When PrNi2Sb2 (P4/nmm, No. 129) is calculated with DFT-r2SCAN, the maximum ρλ over the transport axes is 28.7 ×10⁻¹⁶ Ω m².
When La6In2Ge (P-62m, No. 189) is calculated with DFT-r2SCAN, the maximum ρλ over the transport axes is 53.7 ×10⁻¹⁶ Ω m² and the transport spin polarization Pt is 72 %.